{"formula": "uncovered (110) face of molybdenum", "case": "band of the rock of CH2 bonded to C and S (mixed with the rock of CH3 bonded to C; one mode per cell) at the reacting site after the step EtSH → SEt* + H* (EtSH dissociates at a bond to H), slab model with a cell area of 1.1 nm²", "xc": "r²SCAN+rVV10", "remark": "such values missed their lab check in r2SCAN+rVV10; the product may have lower forms", "harmonic normal-mode frequency [1/cm]": 762, "harmonic vibrational frequency upon H-to-D isotopic substitution [1/cm]": 566}